the reaction Zr(CH3O)(MeCp)(CH3)* → Zr(CH3O)(CH3)* + (MeCp)* on Al-terminated D023-ZrAl3(110) was studied in harmonic transition-state theory on RPBE//rev-vdW-DF2 (remark: the barrier may be too low, as DFT didn't follow the whole path; a much lower path may exist), where its log₁₀ of the forward rate constant kf (s⁻¹) at 200 °C equals -0.8, its log₁₀ of the forward rate constant kf (s⁻¹) at 300 °C equals 1.7, its log₁₀ of the forward rate constant kf (s⁻¹) at 400 °C equals 3.4 and its log10 of the backward rate constant in site⁻¹ s⁻¹ at 300 °C and unit coverages equals 3.2.